Compound; Case; Functional; Remark; Result
vacuum-separated Hf0.5Zr0.5O2 (100) slab containing 8 cation planes and constructed from the tetragonal structure (space group P42/nmc); indexed on a 3.6 × 3.6 × 5.2 Å cell, Hf and Zr in alternate planes, at -1.5% biaxial strain, bare; PBEsol on r2SCAN+rVV10 geometries; "not checked against measurements; the film left that phase as it relaxed, and what it became depends on the search"; "slab excess energy over the equally strained bulk, divided by the combined area of both faces 1.215 J/m²; total energy referenced to the zero-strain bulk monoclinic phase (space group P21/c) 457.9 meV per cation; absolute vacuum-level difference between the two surfaces 0.00 eV"
slab model of the orthorhombic Pca21 HfO2 (001) surface (free-standing, 6 cation layers); polar axis c, bare, faces named by its polarization as cut; LDA on r2SCAN+rVV10 geometries; "not checked against measurements; the film left that phase as it relaxed, and what it became depends on the search"; "surface excess energy per unit area relative to the parent crystal, averaged over both sides 1.811 J/m²; ΔE_tot w.r.t. the bulk P21/c phase 542.2 meV per cation; vacuum level (VL) offset of the +P face with respect to the −P face 0.00 eV"
isolated slab with 6 metal-atom layers built from bulk non-polar Pbcn ZrO2 in the (010) orientation; indexed on a 5.0 × 5.6 × 5.2 Å cell, bare; r2SCAN+rVV10; "not checked against measurements; the Pbcn crystal isn't quite a minimum; the film left that phase as it relaxed, and what it became depends on the search"; "surface excess energy per unit area relative to the parent crystal, averaged over both sides 1.402 J/m²; ΔE_tot w.r.t. the bulk P21/c phase 522.5 meV per cation; absolute vacuum-level difference between the two surfaces 0.00 eV"